a-InGaZnO (In:Ga:Zn = 1:2:1), O atom (bonded to 2 Ga and 1 Zn at 1.83 to 1.99 Å), non-defective cell, melt-quench realization 6 by r²SCAN with semicore states (remark: such values missed their lab check; a learned potential made the glass) => quadrupole coupling C_Q of ¹⁷O -4.82 MHz
a-InGaZnO (In:Ga:Zn = 2:1:1), O atom (bonded to 1 In and 2 Ga; 3.41 Å from the defect) at interstitial H (charge -1; as a hydroxyl; nearest metals In at 2.4 Å, Ga at 2.5 Å, In at 2.8 Å, In at 2.8 Å and In at 3.2 Å) by HSE06 on r²SCAN geometries (remark: such values missed their lab check; a learned potential made the glass; it may ionize in a larger cell; metals trap two of the electrons, and in HSE06 such forms are almost never as stable as charge +1; includes a lasting rearrangement of the glass; the sign means little, as η is near 1) => quadrupole coupling C_Q of ¹⁷O 5.11 MHz
amorphous In-Zn oxide (In:Zn = 5:1), O atom (bonded to 4 In; 3.61 Å from the defect) at interstitial H (charge +1; as a hydroxyl; nearest metals In at 2.6 Å, In at 2.7 Å, In at 2.8 Å, In at 2.9 Å and In at 3.1 Å) by HSE06 on r²SCAN geometries (remark: such values missed their lab check; a learned potential made the glass) => quadrupole coupling C_Q of ¹⁷O -2.35 MHz
amorphous Ga-Zn oxide (Ga:Zn = 5:1), O atom (bonded to 3 Ga; 3.70 Å from the defect) at interstitial H (charge +1; as a hydroxyl; nearest metals Ga at 2.4 Å, Ga at 2.5 Å, Ga at 2.5 Å, Zn at 3.0 Å and Ga at 3.1 Å) by LAK on r²SCAN geometries (remark: such values missed their lab check; a learned potential made the glass) => quadrupole coupling C_Q of ¹⁷O 5.66 MHz
amorphous In-Ga-O with In:Ga = 1:2, O atom (bonded to 3 Ga; 2.58 Å from the defect) at interstitial H (charge -1; as H on metal; nearest metals Ga at 1.5 Å, Ga at 2.5 Å, Ga at 3.0 Å, Ga at 3.1 Å and Ga at 3.3 Å) by DFT (r2SCAN) (remark: such values missed their lab check; a learned potential made the glass; usually not the lowest form at this charge) => quadrupole coupling C_Q of ¹⁷O 5.74 MHz, field-gradient asymmetry η 0.12
a-InGaZnO (In:Ga:Zn = 1:3:2), O atom (bonded to 2 Ga and 1 Zn; 1.96 Å from the defect) at interstitial H (charge -1; as a hydroxyl; nearest metals Zn at 2.6 Å, Zn at 2.7 Å, Ga at 2.7 Å, In at 2.8 Å and Ga at 2.9 Å) by HSE06 on r²SCAN geometries (remark: such values missed their lab check; a learned potential made the glass; metals trap two of the electrons, and in HSE06 such forms are almost never as stable as charge +1) => quadrupole coupling C_Q of ¹⁷O 5.33 MHz
amorphous In-Ga-O with In:Ga = 3:1, O atom (bonded to 2 In and 1 Ga; 3.38 Å from the defect) at interstitial H (charge -1; as H on metal; nearest metals Ga at 1.6 Å, In at 2.4 Å, In at 3.1 Å, In at 3.3 Å and Ga at 3.6 Å) by LAK on r²SCAN geometries (remark: such values missed their lab check; a learned potential made the glass; usually not the lowest form at this charge; includes a lasting rearrangement of the glass) => quadrupole coupling C_Q of ¹⁷O 5.54 MHz
amorphous Ga-Zn oxide (Ga:Zn = 2:1), O atom (bonded to 2 Ga and 1 Zn; 2.76 Å from the defect) (the higher in coupling of 2 such) at an O vacancy holding one H (charge -1; as H on metal; the missing O was bonded to 2 Ga and 1 Zn; nearest metals Zn at 1.8 Å, Ga at 1.8 Å, Ga at 2.4 Å, Ga at 3.0 Å and Ga at 3.2 Å) by HSE06 on r²SCAN geometries (remark: such values missed their lab check; a learned potential made the glass; it may ionize in a larger cell; metals trap two of the electrons) => quadrupole coupling C_Q of ¹⁷O 5.59 MHz
amorphous In-Ga oxide (In:Ga = 2:1), O atom (bonded to 4 In; 3.52 Å from the defect) at interstitial H (charge +1; as a hydroxyl; nearest metals In at 2.5 Å, In at 2.7 Å, In at 2.7 Å, In at 2.8 Å and In at 2.9 Å) by DFT (r2SCAN) (remark: such values missed their lab check; a learned potential made the glass) => quadrupole coupling C_Q of ¹⁷O -3.70 MHz, field-gradient asymmetry η 0.65
amorphous In-Zn oxide (In:Zn = 2:1), O atom (bonded to 3 In and 1 Zn; 3.20 Å from the defect) at an O vacancy holding two H (charge 0; as two H on metals; the missing O was bonded to 4 In; nearest metals In at 1.9 Å, In at 2.1 Å, In at 2.4 Å, In at 2.6 Å and In at 3.4 Å) by LAK on r²SCAN geometries (remark: such values missed their lab check; a learned potential made the glass) => quadrupole coupling C_Q of ¹⁷O 2.28 MHz
amorphous Ga-Zn-O with Ga:Zn = 1:1, O atom (bonded to 4 Zn; 3.25 Å from the defect) at interstitial H (charge -1; as a hydroxyl; nearest metals Zn at 2.3 Å, Zn at 2.4 Å, Ga at 2.6 Å, Zn at 2.9 Å and Ga at 2.9 Å) by HSE06 on r²SCAN geometries (remark: such values missed their lab check; a learned potential made the glass; metals trap two of the electrons; includes a lasting rearrangement of the glass) => quadrupole coupling C_Q of ¹⁷O -2.99 MHz
amorphous Ga-Zn-O with Ga:Zn = 1:2, O atom (bonded to 4 Zn; 3.07 Å from the defect) at an O vacancy holding two H (charge 0; as two H on metals; the missing O was bonded to 4 Zn; nearest metals Zn at 1.6 Å, Zn at 1.8 Å, Zn at 2.3 Å, Zn at 2.6 Å and Zn at 3.4 Å) by DFT (r2SCAN) (remark: such values missed their lab check; a learned potential made the glass; the sign means little, as η is near 1) => quadrupole coupling C_Q of ¹⁷O -1.66 MHz, field-gradient asymmetry η 0.92
amorphous In-Ga-Zn oxide (In:Ga:Zn = 2:3:1), O atom (bonded to 1 In and 2 Ga at 1.83 to 2.16 Å), defect-free, quenched sample 3 by LAK on r²SCAN geometries (remark: such values missed their lab check; a learned potential made the glass) => quadrupole coupling C_Q of ¹⁷O 4.47 MHz
a-InGaZnO (In:Ga:Zn = 10:1:1), O atom (bonded to 2 In and 1 Ga at 1.82 to 2.13 Å), non-defective cell, melt-quench realization 5 by r²SCAN with semicore states (remark: such values missed their lab check; a learned potential made the glass) => quadrupole coupling C_Q of ¹⁷O 5.76 MHz
a-InGaZnO4 at a low density of 5.53 g/cm³, O atom (bonded to 1 Ga and 2 Zn; to 1 Ga and 3 Zn without the defect; 2.89 Å from the defect) at interstitial H (charge +1; as a hydroxyl; nearest metals Ga at 2.3 Å, Zn at 2.3 Å, Zn at 2.7 Å, Ga at 2.8 Å and In at 3.0 Å) by LAK on r²SCAN geometries (remark: such values missed their lab check; a learned potential made the glass) => quadrupole coupling C_Q of ¹⁷O 4.08 MHz
amorphous In-Ga-Zn oxide (In:Ga:Zn = 3:2:1), O atom (bonded to 4 In; 3.27 Å from the defect) at an O vacancy (charge +2; the missing O was bonded to 1 In, 1 Ga and 1 Zn; nearest metals In at 2.2 Å, Ga at 2.5 Å, Zn at 2.7 Å, Zn at 2.7 Å and In at 3.5 Å) by DFT (r2SCAN) (remark: such values missed their lab check; a learned potential made the glass) => quadrupole coupling C_Q of ¹⁷O 1.71 MHz, field-gradient asymmetry η 0.72
amorphous In-Zn oxide (In:Zn = 1:2), O atom (bonded to 1 In and 3 Zn; to 4 Zn without the defect; 3.24 Å from the defect) at interstitial H (charge -1; as a hydroxyl; nearest metals Zn at 2.4 Å, Zn at 2.4 Å, In at 2.6 Å, In at 2.7 Å and Zn at 2.7 Å) by DFT (r2SCAN) (remark: such values missed their lab check; a learned potential made the glass; it may ionize in a larger cell; metals trap two of the electrons, and in HSE06 such forms are almost never as stable as charge +1; includes a lasting rearrangement of the glass) => quadrupole coupling C_Q of ¹⁷O -3.06 MHz, field-gradient asymmetry η 0.71
amorphous In-Ga-O with In:Ga = 1:1, O atom (bonded to 2 In and 1 Ga; 3.68 Å from the defect) at an O vacancy (charge 0; the missing O was bonded to 1 In and 2 Ga; nearest metals In at 1.5 Å, Ga at 1.8 Å, Ga at 2.5 Å, Ga at 3.0 Å and Ga at 3.6 Å) by HSE06 on r²SCAN geometries (remark: such values missed their lab check; a learned potential made the glass) => quadrupole coupling C_Q of ¹⁷O 4.29 MHz
amorphous In-Ga-O with In:Ga = 1:5, O atom (bonded to 3 Ga at 1.83 to 1.91 Å) (the higher in coupling of 2 such), non-defective cell, melt-quench realization 7 by r²SCAN with semicore states (remark: such values missed their lab check; a learned potential made the glass) => quadrupole coupling C_Q of ¹⁷O 5.22 MHz
a-InGaZnO (In:Ga:Zn = 1:3:6), O atom (bonded to 1 Ga and 3 Zn; 3.96 Å from the defect) at an O vacancy holding one H (charge +1; as H on metal; the missing O was bonded to 1 Ga and 3 Zn; nearest metals Ga at 1.7 Å, Zn at 2.0 Å, Zn at 2.1 Å, Zn at 2.6 Å and Zn at 3.4 Å) by LAK on r²SCAN geometries (remark: such values missed their lab check; a learned potential made the glass; the sign means little, as η is near 1) => quadrupole coupling C_Q of ¹⁷O -2.63 MHz
a-InGaZnO (In:Ga:Zn = 1:4:1), O atom (bonded to 1 In and 3 Ga; 2.48 Å from the defect) at an O vacancy holding one H (charge -1; as H on metal; the missing O was bonded to 1 In, 1 Ga and 2 Zn; nearest metals Zn at 1.9 Å, Zn at 2.0 Å, Ga at 2.2 Å, In at 2.2 Å and Ga at 3.4 Å) by DFT (r2SCAN) (remark: such values missed their lab check; a learned potential made the glass; metals trap two of the electrons, and in HSE06 such forms are almost never as stable as charge +1; includes a lasting rearrangement of the glass) => quadrupole coupling C_Q of ¹⁷O 4.23 MHz, field-gradient asymmetry η 0.42
amorphous Ga2O3, O atom (neighbours Ga at 1.92 Å (which has 4 O), Ga at 2.00 Å (4 O), Ga at 2.01 Å (5 O), Ga at 2.34 Å (5 O); 2.07 Å from the defect) at an O vacancy (charge +2; the missing O was bonded to 3 Ga; nearest metals Ga at 1.7 Å, Ga at 2.1 Å, Ga at 2.8 Å, Ga at 3.1 Å and Ga at 3.6 Å) by HSE06 on r²SCAN geometries (remark: such values missed their lab check; a learned potential made the glass; includes a lasting rearrangement of the glass) => quadrupole coupling C_Q of ¹⁷O -4.28 MHz, field-gradient asymmetry η 0.83
a-InGaZnO (In:Ga:Zn = 2:1:2), O atom (bonded to 1 In, 1 Ga and 2 Zn; 2.49 Å from the defect) at an O vacancy (charge 0; the missing O was bonded to 2 In and 2 Ga; nearest metals In at 1.9 Å, Ga at 2.1 Å, Ga at 2.2 Å, In at 2.4 Å and Zn at 2.9 Å) by DFT (r2SCAN) (remark: such values missed their lab check; a learned potential made the glass; it may ionize in a larger cell; the sign means little, as η is near 1) => quadrupole coupling C_Q of ¹⁷O 2.46 MHz, field-gradient asymmetry η 0.99
amorphous In-Ga-Zn oxide (In:Ga:Zn = 3:1:1), O atom (bonded to 2 In, 1 Ga and 1 Zn; 3.22 Å from the defect) at an O vacancy holding one H (charge +1; as H on metal; the missing O was bonded to 3 In and 1 Zn; nearest metals In at 2.1 Å, In at 2.2 Å, Zn at 2.6 Å, In at 2.7 Å and Zn at 2.9 Å) by HSE06 on r²SCAN geometries (remark: such values missed their lab check; a learned potential made the glass) => quadrupole coupling C_Q of ¹⁷O -2.16 MHz